DFT results

Calculations on the reaction MoO2(acac)2* → MoO2(acac)* + acac* on Mo(110) precovered with 5.7 CH3 per nm² (1.75 nm² cell, acac: acetylacetonate) with harmonic transition-state theory on RPBE//rev-vdW-DF2 (remark: only an estimate, as no saddle converged; may be too fast, as any rise to the separated fragments isn't counted) yield a log10 of the rate constant of the forward reaction in s⁻¹ at 200 °C of -4.4, a log10 of the rate constant of the forward reaction in s⁻¹ at 300 °C of -1.2, a log10 of the rate constant of the forward reaction in s⁻¹ at 400 °C of 1.0 and a log10 of the unblocked reaction probability per gas-surface encounter at 300 °C (no blocking by the layer) of -22.2. Calculations on the reaction MoBr4* + SiI3* → MoBr3* + SiBrI3* on Si-terminated hexagonal MoSi2(10-11) with harmonic transition-state theory on r²SCAN+rVV10//rev-vdW-DF2 (remark: the same calculation in rev-vdW-DF2 missed its lab check on barriers; the surface itself rearranges; an adsorbate has partly split; close to its periodic image, so may depend on the cell's size; the path's real top is probably higher; only an estimate, as no saddle converged; further bonds break past the saddle) yield a log10 of the site-normalized forward rate constant in s⁻¹ at unit coverages, 200 °C of 0.6, a log10 of the site-normalized forward rate constant in s⁻¹ at unit coverages, 300 °C of 2.7 and a log10 of the site-normalized forward rate constant in s⁻¹ at unit coverages, 400 °C of 4.2. Calculations on the CH₃CH₂OH* → CH₃CH₂O* + H* step on an Ir(111) slab with 2.5 Me-amd per nm² already adsorbed (1.61 nm² cell, Me-amd: N,N'-dimethylacetamidinate) with harmonic transition-state theory on RPBE//rev-vdW-DF2 yield a log10 of the rate constant of the forward reaction in s⁻¹ at 200 °C of 4.5, a log10 of the rate constant of the forward reaction in s⁻¹ at 300 °C of 5.9, a log10 of the rate constant of the forward reaction in s⁻¹ at 400 °C of 6.8 and a log10 of the reverse rate coefficient in s⁻¹ per surface site at 300 °C, for unit coverages of the reacting species of 9.8. With harmonic transition-state theory on rev-vdW-DF2, we obtain for breakdown of CHC(C)CC already adsorbed on Al/Ru-terminated RuAl(110) into CCCC* and CH* (remark: this method missed its lab check on barriers) a log10 of the rate constant of the forward reaction in s⁻¹ at 200 °C of 9.7, a log10 of the rate constant of the forward reaction in s⁻¹ at 300 °C of 10.3, a log10 of the rate constant of the forward reaction in s⁻¹ at 400 °C of 10.8 and a log10 of the reverse rate coefficient in s⁻¹ per surface site at 300 °C, for unit coverages of the reacting species of 2.1. Calculations on the reaction chd* → cyclo[CH2CHCHCHCHCH]* + H* on Ru(0001) precovered with 2.9 tmm per nm² (1.02 nm² cell, chd: 1,3-cyclohexadiene, tmm: trimethylenemethane) with harmonic transition-state theory on RPBE//rev-vdW-DF2 (remark: may be too fast, as any rise to the separated fragments isn't counted; the reactant is unbound in this method, so this means little) yield a log10 of the rate constant of the forward reaction in s⁻¹ at 200 °C of -24.9, a log10 of the rate constant of the forward reaction in s⁻¹ at 300 °C of -18.9 and a log10 of the rate constant of the forward reaction in s⁻¹ at 400 °C of -14.7. Calculations on the reaction OH* → H* + O* on Rh(100) with harmonic transition-state theory on RPBE//rev-vdW-DF2 yield a log10 of the rate constant of the forward reaction in s⁻¹ at 200 °C of 4.6, a log10 of the rate constant of the forward reaction in s⁻¹ at 300 °C of 6.1, a log10 of the rate constant of the forward reaction in s⁻¹ at 400 °C of 7.1 and a log10 of the reverse rate coefficient in s⁻¹ per surface site at 300 °C, for unit coverages of the reacting species of 6.1. Calculations on breakdown of Hf(NH₃)I₂ already adsorbed on Hf/N-terminated HfN(100) into HfI₂* and NH₃* with harmonic transition-state theory on r²SCAN+rVV10//rev-vdW-DF2 (remark: the same calculation in rev-vdW-DF2 missed its lab check on barriers) yield a log10 of the rate constant of the forward reaction in s⁻¹ at 200 °C of 5.8, a log10 of the rate constant of the forward reaction in s⁻¹ at 300 °C of 7.1, a log10 of the rate constant of the forward reaction in s⁻¹ at 400 °C of 7.9 and a log10 of the reverse rate coefficient in s⁻¹ per surface site at 300 °C, for unit coverages of the reacting species of 5.5. With harmonic transition-state theory on RPBE//rev-vdW-DF2, we obtain for the surface step W(CH₃)₆* + O* → W(CH₂)(CH₃)₅* + OH* on the (110) face of tungsten a log10 of the site-normalized forward rate constant in s⁻¹ at unit coverages, 200 °C of -1.2, a log10 of the site-normalized forward rate constant in s⁻¹ at unit coverages, 300 °C of 1.1, a log10 of the site-normalized forward rate constant in s⁻¹ at unit coverages, 400 °C of 2.7 and a log10 of the reverse rate coefficient in s⁻¹ per surface site at 300 °C, for unit coverages of the reacting species of -2.4. Calculations on the reaction Ni(CH2CHCH2)(Cp)* → Ni(Cp)* + CH2CHCH2* on Ni/Si-terminated NiSi(111) precovered with 2.6 N(CH3)2 per nm² (simulation cell of 1.16 nm² in the surface plane) with harmonic transition-state theory on RPBE//rev-vdW-DF2 (remark: the layer rearranges into a higher form than its reference, and a lower one may exist; the barrier may be too high, as the path starts above the reactants' lowest state; may be too fast, as any rise to the separated fragments isn't counted; the reactant is unbound in this method, so this means little) yield a log10 of the rate constant of the forward reaction in s⁻¹ at 200 °C of 5.2, a log10 of the rate constant of the forward reaction in s⁻¹ at 300 °C of 6.6 and a log10 of the rate constant of the forward reaction in s⁻¹ at 400 °C of 7.7. Calculations on AlH₃(a) → AlH₂(a) + H(a) on the Al-terminated (100) face of NiAl with harmonic transition-state theory on r²SCAN+rVV10//rev-vdW-DF2 (remark: the same calculation in rev-vdW-DF2 missed its lab check on barriers) yield a log10 of the rate constant of the forward reaction in s⁻¹ at 200 °C of 8.5, a log10 of the rate constant of the forward reaction in s⁻¹ at 300 °C of 9.4, a log10 of the rate constant of the forward reaction in s⁻¹ at 400 °C of 10.1, a log10 of the reverse rate coefficient in s⁻¹ per surface site at 300 °C, for unit coverages of the reacting species of 8.6 and a log10 γ at 300 °C, γ = reaction probability per gas-surface collision of 0.0. With harmonic transition-state theory on rev-vdW-DF2, we obtain for the reaction Al(CH3CH(CH2)CH3)* + H* → Al* + CH3CH(CH3)CH3* on Al-terminated Ni2Al3(10-11) (remark: this method missed its lab check on barriers) a log10 of the site-normalized forward rate constant in s⁻¹ at unit coverages, 200 °C of -6.3, a log10 of the site-normalized forward rate constant in s⁻¹ at unit coverages, 300 °C of -2.9, a log10 of the site-normalized forward rate constant in s⁻¹ at unit coverages, 400 °C of -0.5 and a log10 of the reverse rate coefficient in s⁻¹ per surface site at 300 °C, for unit coverages of the reacting species of -1.7. With harmonic transition-state theory on optB88-vdW//rev-vdW-DF2, we obtain for the surface step HfBr₄* + SiCl₃* → HfBr₃* + SiBrCl₃* at the Si-terminated (210) surface of HfSi (axes b < c < a) (remark: the same calculation in rev-vdW-DF2 missed its lab check on barriers; only an estimate, as no saddle converged) a log10 of the site-normalized forward rate constant in s⁻¹ at unit coverages, 200 °C of -9.9, a log10 of the site-normalized forward rate constant in s⁻¹ at unit coverages, 300 °C of -5.7, a log10 of the site-normalized forward rate constant in s⁻¹ at unit coverages, 400 °C of -2.8 and a log10 of the reverse rate coefficient in s⁻¹ per surface site at 300 °C, for unit coverages of the reacting species of 13.1. Calculations on the reaction Si₂H₆* → SiH₃SiH₂* + H* on Si-terminated TaSi₂(101̄2) precovered with 7.9 CH₃ per nm² (simulation cell of 1.53 nm² in the surface plane) with harmonic transition-state theory on rev-vdW-DF2 (remark: this method missed its lab check on clean surfaces' barriers; the surface itself rearranges; an adsorbed state may be short-lived; it may split as it lands; the layer has a lower arrangement that the search missed; the layer rearranges into a higher form than its reference, and a lower one may exist; the barrier may be too low, as DFT didn't follow the whole path) yield a log10 of the rate constant of the forward reaction in s⁻¹ at 200 °C of 9.6, a log10 of the rate constant of the forward reaction in s⁻¹ at 300 °C of 9.7 and a log10 of the rate constant of the forward reaction in s⁻¹ at 400 °C of 9.8. With harmonic transition-state theory on RPBE//rev-vdW-DF2, we obtain for the Br-loss step SiBr₂* → SiBr* + Br* on the ScSi(010) slab (Sc/Si-terminated, bulk cell edges c < a < b) (remark: no saddle was found on the path) a log10 of the rate constant of the forward reaction in s⁻¹ at 200 °C of 13.0, a log10 of the rate constant of the forward reaction in s⁻¹ at 300 °C of 13.1, a log10 of the rate constant of the forward reaction in s⁻¹ at 400 °C of 13.1 and a log10 γ at 300 °C, γ = reaction probability per gas-surface collision of 0.0. Calculations on the elementary step ZrHF₃(ads) + H(ads) → ZrF₃(ads) + H₂(ads) on D023-ZrAl₃(110) (Al termination) with harmonic transition-state theory on rev-vdW-DF2 (remark: this method missed its lab check on barriers; the saddle is mainly another motion than the bond's breaking) yield a log10 of the site-normalized forward rate constant in s⁻¹ at unit coverages, 200 °C of -0.1, a log10 of the site-normalized forward rate constant in s⁻¹ at unit coverages, 300 °C of 2.6, a log10 of the site-normalized forward rate constant in s⁻¹ at unit coverages, 400 °C of 4.5 and a log10 of the reverse rate coefficient in s⁻¹ per surface site at 300 °C, for unit coverages of the reacting species of 7.7. With harmonic transition-state theory on RPBE//rev-vdW-DF2, we obtain for the reaction Ti(N(CH3)2)2(NH)Cl2* + H* → Ti(N(CH3)2)2(NH)Cl* + HCl* on N/Ti-terminated TiN(100) (remark: the path's real top is probably higher; only an estimate, as no saddle converged; a reactant or product has no intact minimum) a log10 of the site-normalized forward rate constant in s⁻¹ at unit coverages, 200 °C of -8.3, a log10 of the site-normalized forward rate constant in s⁻¹ at unit coverages, 300 °C of -4.4 and a log10 of the site-normalized forward rate constant in s⁻¹ at unit coverages, 400 °C of -1.7.